| formula | symmetry | system | theory | remark | result |
|---|---|---|---|---|---|
| cubic trimolybdenum silicide (Mo3Si) | #223 | Mo_i center, displacing one Si atom from its lattice site | r²SCAN + dilute-defect thermodynamics | not checked against measurements | effective formation energy at low temperature (stoichiometric crystal) 8.02 eV |
| the gas-phase reaction BCl2(NHtBu) → BCl2(NH2) + Me2C=CH2 | - | - | transition-state theory on ωB97M-V//PBE0-D3(BJ) | not checked against measurements | log10 of the high-pressure rate constant in s⁻¹ (200 °C) -18.3; log10 of the high-pressure rate constant in s⁻¹ (300 °C) -12.5; log10 of the high-pressure rate constant in s⁻¹ (400 °C) -8.5 |
| β-trisilicon tetranitride | #176 | V_N–Si_N complex, 3-fold Si-coordinated N site (mean distance 1.73 Å) and 3-fold Si-coordinated N site (mean distance 1.74 Å), total magnetic moment 0 μB for q = +2 and 1 μB for q = +1, metastable configuration for q = +1 | HISS | this method missed its lab check | transition level above valence band (+2/+1) 3.38 eV; transition level below conduction band (+2/+1) 3.24 eV |
| zincblende boron monophosphide | #216 | Mo_i center | r²SCAN with HSE06 band edges | a lower state may be missing; less sure for a partly filled d or f shell | transition level above valence band (+1/0) 0.76 eV; transition level below conduction band (+1/0) 1.20 eV |
| rhombohedral aluminum(III) oxide (Al2O3) | #167 | corundum lattice, sheared along [1-100] on the (0001) plane, remaining stresses kept at zero | r²SCAN | - | volume change (at 19.2% shear strain) 3.9 %; volume change (at 21% shear strain) 4.8 % |
| cleavage of the Ge–Si bond by aqueous HF2⁻ in the Ge(SiH3)(OH)2-SiH3 cluster model of SiGe | - | 2 additional explicit water molecules, 1 M etchant, associative mechanism | PBE0-D3(BJ)/SMD//B3LYP-D4 | this method missed its lab check; the change with temperature is unreliable; ωB97M-V's barriers for Ge and SiGe are far above those from measured etch rates | log10 of the Eyring rate per bond in s⁻¹ (80 °C, 1 mol/L of etchant) -8.3 |
| (101) surface of α-cristobalite SiO2 with a single-silanol density of 4.9 nm⁻² | - | surface O atom (bonded to Si, and to Hf of the adsorbate; 0.4 Å below the adsorbate-free surface's top heavy atom) beside the adsorbed product of the step O-Hf(C5H5)(NMe2)2* + H2O → O-Hf(C5H5)(NMe2)(OH)* + HNMe2 (earlier: HfCp(NMe2)3 binds at O-H and loses NMe2 as HNMe2), adsorption density 0.61 nm⁻² | PBEsol ΔSCF on r²SCAN+rVV10 geometries | its lab check passed, but had no case like this; the product may have lower forms | core-level O 1s binding energy (from the vacuum level of the adsorbate-free surface, calibrated to one measured line) 536.64 eV; core-level O 1s binding-energy shift (relative to the substrate's own line) -1.30 eV |
| zinc-blende GeSi | F-43m | N on Ge's site, ordered model, neutral, 1 unpaired electron, N relaxed off the site | PBEsol (partly with r²SCAN force constants) + T-matrix and Boltzmann transport | the same calculation in r2SCAN missed its lab check; leaves out scattering by the defect's spin or reorientation; from a small supercell, whose images affect the defect strongly; the real, disordered material conducts heat much less well | lattice thermal conductivity at 300 K (1e17 defects/cm³) 108 W/(m K); lattice thermal conductivity at 300 K (1e18 defects/cm³) 105 W/(m K); lattice thermal conductivity at 300 K (1e19 defects/cm³) 82.9 W/(m K); lattice thermal conductivity at 300 K (1e20 defects/cm³) 38.7 W/(m K); lattice thermal conductivity at 300 K (1e21 defects/cm³) 13.5 W/(m K) |
| amorphous In-Zn oxide (In:Zn = 1:1) | - | O atom (bonded to 4 In; 2.49 Å from the defect) at an O vacancy holding two H (charge 0; as two H on metals; the missing O was bonded to 4 In; nearest metals In at 2.1 Å, In at 2.2 Å, In at 2.2 Å, In at 2.3 Å and Zn at 3.5 Å) | r²SCAN | such values missed their lab check; a learned potential made the glass | quadrupole coupling C_Q of ¹⁷O -1.37 MHz; field-gradient asymmetry η 0.56 |
| gaseous GaMe2(iBu) | - | name: isobutyldimethylgallium | PBE0-D3(BJ)//ωB97X-D3(BJ) | not checked against measurements; the ion is at best metastable | adiabatic electron affinity -0.08 eV; anion vertical detachment energy 0.69 eV |
| cubic elemental tantalum (Ta) | #229 | tensile loading in the [111] direction, uniaxial stress state | r²SCAN | - | distance between the Ta-Ta neighbours that the load stretches most (at 0% tensile strain) 2.860 Å; distance between the Ta-Ta neighbours that the load stretches most (at 1% tensile strain) 2.889 Å; distance between the Ta-Ta neighbours that the load stretches most (at 2.5% tensile strain) 2.932 Å; distance between the Ta-Ta neighbours that the load stretches most (at 5% tensile strain) 3.003 Å; distance between the Ta-Ta neighbours that the load stretches most (at 7.5% tensile strain) 3.075 Å; distance between the Ta-Ta neighbours that the load stretches most (at 8.8% tensile strain) 3.111 Å |
| the reaction CH3CH(C)NCHC* + O* → CH3C(C)NCHC* + OH* on Ni(111) | - | - | harmonic transition-state theory on rev-vdW-DF2 | this method missed its lab check on barriers | log10 of the forward rate constant in s⁻¹ (200 °C, per site at unit coverages) 5.1; log10 of the forward rate constant in s⁻¹ (300 °C, per site at unit coverages) 6.5; log10 of the forward rate constant in s⁻¹ (400 °C, per site at unit coverages) 7.5; log10 of the backward rate constant in s⁻¹ (300 °C, per site at unit coverages) 2.8 |
| zinc-blende GaAs | F-43m | Gd on Ga's site, neutral | r²SCAN | - | displacement of Gd from the lattice site 0.00 Å |
| amorphous 3:1:2 indium-gallium-zinc oxide | - | random O atom, no defects introduced | LAK with a full core hole on r²SCAN geometries | such values missed their lab check; a learned potential made the glass | centroid of the O K-edge absorption (over 528 to 548 eV, with 1 eV broadening, calibrated to ZnO's measured peak, mean over 32 sites) 538.40 eV; centroid of the O K-edge absorption (over 528 to 548 eV, with 1 eV broadening, calibrated to ZnO's measured peak, lowest of 32 sites) 538.06 eV; centroid of the O K-edge absorption (over 528 to 548 eV, with 1 eV broadening, calibrated to ZnO's measured peak, highest of 32 sites) 538.98 eV; scatter (1σ) of the centroid of the O K-edge absorption (over 32 sites) 0.22 eV; centroid of the O K-edge absorption (over 528 to 548 eV, with 1 eV broadening, calibrated to ZnO's measured peak, mean over the 4 sites where it's bonded to 3 In) 538.37 eV; centroid of the O K-edge absorption (over 528 to 548 eV, with 1 eV broadening, calibrated to ZnO's measured peak, mean over the 8 sites where it's bonded to 3 In and 1 Zn) 538.31 eV |
| Fe | Im-3m | cleavage through a sheet of Ge on Fe sites in the (110) plane, 4.55 Ge per nm² or 1 per 4 primitive cells of the plane, neutral cell, cut between atomic planes 1.97 Å apart | PBEsol | - | rigid separation energy (at a rigid opening of 2.2 Å) 4.593 J/m²; rigid separation energy (rigidly separated, far apart) 4.998 J/m² |
| gas-phase dissociative electron attachment e⁻ + GeCl3(OiPr) → GeCl3⁻ + OiPr | - | - | B2GP-PLYP-D3(BJ)//ωB97X-D3(BJ) | not checked against measurements | thermochemical threshold energy at 0 K 0.02 eV |
| reaction Ti(CH3CH(CH3)O)4(g) + 27/11 Al(CH3)3(g) → TiAl(s) + 16/11 Al(CH3CH(CH3)O)(CH3)2(g) + 28/11 CH3CHCH2(g) + 7/11 CH3CCH(g) + 28/11 CO(g) + 147/22 H2(g) | - | - | RPBE//rev-vdW-DF2 | this method missed its lab check, putting depositions too far uphill | electronic reaction energy 9.87 eV; reaction free energy with each gas at 1 bar (200 °C) 1.82 eV; reaction free energy with each gas at 1 bar (300 °C) 0.46 eV; reaction free energy with each gas at 1 bar (400 °C) -0.91 eV |
| CuCl2(001) surface | - | reaction Cu(OCH3)* + Cl* → Cu vacancy + CuCl(OCH3)(g) at a top Cu atom (originally bonded to 4 Cl), 1.67 nm² slab cell | r²SCAN+rVV10 | not checked against measurements; a lower magnetic state may exist | desorption energy of the etch product 3.83 eV |
| c-diindium trioxide | - | Be_In center, indium site having 6 oxygen neighbours, mean distance 2.19 Å, excess of spin-up over spin-down worth 2 μB at charge +1 and 1 μB at charge 0 | DD-r²SCAN | the same atoms are lower as another defect; the host also self-traps holes; such values missed their lab check | vertical emission energy if radiative (hole capture at charge 0) 0.34 eV; vertical photoionization energy (hole release from charge +1) 2.65 eV |
| hydrogen interstitial (H_i) in a-In-Ga-Zn-O with In:Ga:Zn = 1:4:1 | - | independent structural model 2 with 174 atoms | HISS | a learned potential made the glass; the activation energy is too high, to judge by measurements | long-range migration barrier from the deepest site (charge +1) 1.65 eV |
| IrF on the (111) surface of iridium precovered with 16.5 silicon atoms per nm² | - | slab cell with a surface area of 1.03 nm² | RPBE//rev-vdW-DF2 | the same calculation in rev-vdW-DF2 missed its lab check on clean surfaces; the surface itself rearranges; the layer rearranges into a lower form than its reference; the layer is metastable | formation energy (against Ir(s), HF(g) and H2(g)) -1.04 eV; change in adsorption energy from the clean surface (positive if weaker) -1.73 eV |
| pristine Mo(110) | - | C atom (bonded to 2 C and S, and to Mo of the surface) of intact adsorbed PhSH, adsorption density 0.89 nm⁻² | RPBE ΔSCF on r²SCAN+rVV10 geometries | not checked against measurements; at best metastable, as a reacted form is lower | core-level C 1s binding-energy shift (relative to C bonded to 2 C and S in gaseous PhSH, after adding the adsorbate-free surface's work function) -1.84 eV |
| Σ5 (210)[001] symmetric tilt grain boundary in fluorite CoSi2 | - | - | PBEsol + Landauer transport | the same calculation in r2SCAN missed its lab check on pure metals' clean boundaries; a lower structure may exist; its magnetic state is unsure | specific resistance 4.88 fΩ m²; mean electron reflection probability 79.8 %; Landauer conductance per area 0.1635 ×10¹⁵ S/m² |
| F-terminated m-HfO2(-111) (18.3 F nm⁻²) | - | ligand transfer F* + Si(CH3)4 → CH3* + SiF(CH3)3, which hands CH3 to a top Hf atom (originally bonded to 5 F and 3 O), 1.31 nm² slab cell | HSE06-D3(BJ)//r²SCAN+rVV10 | not checked against measurements; other bonds change too; the starting site has a lower form; the surface is metastable, as it has a lower form | reaction energy (from the separated reactants to the adsorbed products, before desorption) 0.16 eV |